Simulation summary

HSE06 hybrid DFT gives Ca14HgCdO16 (No. 123) a formation energy of -2.70 eV per atom.
HSE06, as a correction to r2SCAN+rVV10 predicts that the wurtz-stannite Ag2CdGeS4 (010) surface has an ionisation energy by HSE06 at the most stable face of 6.09 eV and an electron affinity by HSE06 of 4.22 eV.
r2SCAN meta-GGA predicts that the La2OSeF2 (0001) surface (No. 166) has a surface energy of 0.66 J/m².
DFT (PBEsol) predicts that Zr7Ta8ReC16 (No. 2) has a bulk modulus of 295 GPa.
r2SCAN meta-GGA gives TiTa2Nb2 (No. 12) a surface energy of the lowest termination of the easiest face of 2.20 J/m².
r2SCAN+rVV10 gives InVO4 (P-1) (no spin) a density of 5.81 g/cm³ and a cohesive energy of 5.45 eV/atom. When InVO4 (phase not stated) is measured, the density is 4.61 g/cm³ (crystalline phase).
HSE06 hybrid DFT gives KSbTeO6 (No. 74) a computed band gap of 2.98 eV.
r2SCAN+rVV10 gives the In5Bi2Te (114) surface (No. 140) a surface energy of 0.44 J/m².
r2SCAN meta-GGA gives LiSrAs (No. 62) a density of 4.04 g/cm³, an energy above competing phases of -63 meV/atom and a cohesive energy of 3.29 eV/atom.
r2SCAN meta-GGA predicts that a dilute Bi solute in Ti3N (R-3c) has a heat of solution of Bi of 2.57 eV, a heat of solution of Bi at saturation of 3.32 eV and a change of volume by one atom of Bi of 7.3 Å³.
r2SCAN meta-GGA predicts that Zr2TcSi2 (No. 127) has a formation energy of -0.89 eV per atom.
band alignment in G0W0 (on r2SCAN's bands) gives the Mg3ZnTe4 (110) surface (No. 121) an electron affinity by G0W0 at the most stable face of 3.30 eV.
HSE06 hybrid DFT predicts that Ho5AsTe5 (C2/m) (remark: 4f levels left out) has a computed band gap of 0.00 eV.
r2SCAN meta-GGA gives Ag2VO2(PO4) (C2/m) a formation energy of -1.82 eV per atom.
r2SCAN+U predicts that KV3O7 (No. 12) has a volume of 13.0 Å³ per atom.
r2SCAN meta-GGA gives Ca2PdAg (No. 123) a bulk modulus of 49 GPa.